First-principles data

- MgZnSnO₄ in P4₁22: r²SCAN+rVV10 volume 11.4 Å³ per atom
- LaCO in C2/m: DFT (r2SCAN) volume 17.3 Å³ per atom
- Y3Sb2S in P-3m1: DFT (r2SCAN) volume 26.9 Å³ per atom
- Cu₂GeTeSe₂ in Imm2: r²SCAN+rVV10 volume 22.8 Å³ per atom